Simulation summary

We ran RPBE ΔSCF on r2SCAN+rVV10 geometries on a surface Mo atom (bonded to 10 Mo, and to 2 C and Mo of the adsorbate; 0.1 Å above the adsorbate-free surface's top heavy atom) beside intact adsorbed Mo(CO)6 on clean (110) surface of molybdenum (at a coverage of 0.89/nm²) (remark: its lab check passed, but had no case like this; partly dissociated, with a bond stretched by over 18%) and found that its Mo 3d5/2 XPS peak position on a Fermi-referenced binding-energy scale calibrated with one measured line is 227.91 eV and its XPS chemical shift of Mo 3d5/2 from the substrate component is 0.02 eV.
We ran r2SCAN+rVV10 on polar Pca2₁ Hf0.5Zr0.5O2 containing Ca on 3.12% of cation sites together with compensating O-site vacancies on 1.56% of O sites (0 GPa, Zr16Hf15CaO63 quasirandom supercell, single configuration) and found that its Born effective charge Z* of Ca (average) is 2.54 e, its Born effective charge Z* of Hf (average) is 5.22 e, its Born effective charge Z* of Zr (average) is 5.30 e and its Born effective charge Z* of O (average) is -2.63 e.
We ran rev-vdW-DF2 on CH2CNC adsorbed on Ru(0001) (remark: this method missed its lab check) and found that its reaction energy to form it from the gases CH4, NH3 and H2 is 3.73 eV.
When an O atom (bonded to 4 In; 2.65 Å from the defect) at an O vacancy holding one H (charge +1; as H on metal; the missing O was bonded to 4 In; nearest metals In at 2.0 Å, In at 2.1 Å, In at 2.4 Å, In at 2.4 Å and In at 3.7 Å) in a-In2O3 is calculated with r²SCAN (remark: not checked against measurements; a learned potential made the glass; without the cell's charged background, about 0.2 eV higher per unit of positive charge; with the core hole its sign may differ), the O 1s binding energy shift without final-state effects, relative to the O average in the defect-free film is 0.66 eV and the initial-state O 1s core-level binding energy shift relative to the same atom in the defect-free structure is 0.38 eV.
We ran HSE on Mo_i in diamond cubic silicon (Fd-3m) (charge-state-specific ground-state geometry) and found that its defect level E(+1/0) − E_v, hydrostatic strain with ΔV/V₀ = -1.5% is 0.278 eV, its defect level E(+1/0) − E_v, hydrostatic strain with ΔV/V₀ = +1.5% is 0.319 eV, its defect level (+1/0) above E_v with -2% biaxial strain in the (001) plane, in the energetically preferred orientation is 0.173 eV, its defect level (+1/0) above E_v with +2% biaxial strain in the (001) plane, in the energetically preferred orientation is 0.169 eV, its CTL (+1/0) from the valence band edge at -1% strain, [110] uniaxial loading, most favourable orientation is 0.217 eV and its CTL (+1/0) from the valence band edge at +1% strain, [110] uniaxial loading, most favourable orientation is 0.269 eV.
We ran HSE on the (Vac_Al + Vac_O) complex in theta-alumina (charge -2, spin 1/2, on the Al site with 4 O at a mean 1.77 Å and the O site with 3 Al at a mean 1.83 Å, about Cs symmetry, nucleus: Al with 6 O at 1.81 to 2.08 Å, part of the defect, 7.49 Å from the atom with the most spin) and found that its aluminum-27 nuclear quadrupole coupling eQV_zz/h is -12.0 MHz, its asymmetry parameter η is 0.53 and its Voronoi spin population of the atom is 0.000 electrons.
We ran HSE06 on r2SCAN geometries on an O atom (bonded to 3 Ga; 2.85 Å from the defect) at an O vacancy (charge +2; the missing O was bonded to 2 In, 1 Ga and 1 Zn; nearest metals Zn at 2.5 Å, In at 2.5 Å, Ga at 2.7 Å, In at 2.8 Å and Zn at 3.1 Å) in a-InGaZnO4 (remark: such values missed their lab check; a learned potential made the glass) and found that its C_Q (e²qQ/h) of ¹⁷O is 5.38 MHz.
We ran r2SCAN on HSE06 geometries on F on O's site next to interstitial H in monoclinic HfO2 (P21/c) (charge +1, spin 1/2, on the O site with 3 Hf at a mean 2.08 Å, about C1 symmetry, nucleus: Hf with 7 O at 2.03 to 2.29 Å, 3.53 Å from the atom with the most spin) (remark: this charge is never the stable one) and found that its Voronoi spin population of the atom is 0.015 electrons.
When the gas-phase dissociation Zn(NHtBu)2⁺ → Zn(NHtBu) + NHtBu⁺ (rearranged) is calculated with ωB97M-V//ωB97X-D3(BJ) (remark: not checked against measurements), the energy change on dissociation at 0 K is 0.73 eV.
We ran r2SCAN-D4//ωB97X-D3(BJ) on the dissociative attachment of a free electron to CrOBr2 (gas phase, products CrBr2⁻ and O) (remark: not checked against measurements) and found that its 0 K thermochemical threshold energy is 2.49 eV.
When a free-standing (010) film of 6 cation layers cut from polar orthorhombic (Pca21) ZrO2 (polar axis c, with 4 H2O taken up on each face per 27 Å² cell) is calculated with r2SCAN+rVV10 (remark: not checked against measurements; some molecules are loosely bound and turn easily; sensitive to the arrangement of H; the k-mesh can miss a band edge), the electron affinity (EA) from the bulk conduction band minimum, higher-vacuum-level face is 3.36 eV and the electron affinity (EA) based on the bulk conduction band edge, on the side where the vacuum level is lower is 1.90 eV.
We ran LAK on r2SCAN geometries on an O atom (bonded to 1 In and 2 Ga; 3.11 Å from the defect) at an O vacancy holding one H (charge +1; as H on metal; the missing O was bonded to 1 In and 2 Ga; nearest metals Ga at 1.8 Å, In at 2.2 Å, Ga at 2.3 Å, Ga at 3.4 Å and Ga at 3.7 Å) in amorphous In-Ga-O with In:Ga = 1:5 (remark: such values missed their lab check; a learned potential made the glass) and found that its C_Q (e²qQ/h) of ¹⁷O is 4.32 MHz.